Li₂N₂S₃O₃ (space group C2) by DFT (PBE) (remark: doubtful: it includes the strain energy of another functional's geometry) => mixing energy relative to LiNO₃ and LiNS₃ in the R3̄c structure 67.64 meV per atom
Li₂N₂S₅O (space group C2) by DFT-LDA (remark: doubtful: the cell and its end members may not have kept one structure) => mixing energy relative to LiNO₃ and LiNS₃ in the R3̄c structure 46.00 meV per atom